crystal  symmetry  system  functional  remark  result  experiment
Ti11Hg2Pb2B16  P-6m2  -  r2SCAN  -  formation enthalpy -0.85 eV per atom  -
InGa3S5  C2  -  r2SCAN+rVV10  -  calculated bandgap energy 2.41 eV  -
Hf2Sn  C2/m  neutral vacant Hf site  r2SCAN  -  vacancy-induced change in total magnetic moment 0.00 μ_B  -
Cd14TiSe16  Pma2  -  r2SCAN+rVV10  -  calculated bandgap energy 1.32 eV  -
Sc2ZrCd2B4  P-3m1  -  r2SCAN  -  rigidity modulus 69 GPa; Young's modulus (Y) 173 GPa  -
BaCrO4(123) surface  I4_1/a  NM calculation  r2SCAN  -  specific surface energy 0.44 J m-2  -
Mn11Ta4O21  P-3c1  -  r2SCAN+U  -  magnetic moment per atom 0.00 Bohr magnetons per atom  -
K2MoO4(100) surface  C2/m  -  r2SCAN+rVV10  -  specific surface energy 0.37 J m-2  -
Li2W2O7  P2_1/c  -  r2SCAN  -  formation enthalpy -2.35 eV per atom  -
Cs24Sn7As2Te22Se  P1  NM calculation  HSEsol  -  formation enthalpy -0.94 eV per atom  -
Bi2MgO6  P-31m  -  DD-RSH-CAM with spin-orbit coupling  -  calculated bandgap energy 2.90 eV  Bi2MgO6 (P42/mnm): band gap 1.8 eV (approximate, n-type conducting)
TaWCoSn(001) surface  I4/mmm  slab: large  RPBE  -  E_ads(H) from RPBE 0.28 eV  -
CsSc3Sb2Te2  R-3m  -  r2SCAN+rVV10  -  rigidity modulus 28 GPa; Young's modulus (Y) 70 GPa  -
CaAgP(10-11) surface  P6_3/mmc  -  r2SCAN  on (10−11), with the saddle 0.06 eV below the gas  r2SCAN NH3(g) dissociative chemisorption barrier 0.00 eV  -
Y6N5  C2/m  -  r2SCAN+rVV10  -  compression modulus 141 GPa  -
BeP2  C2/c  -  r2SCAN+rVV10  -  average volume per atom 15.7 A^3/atom  -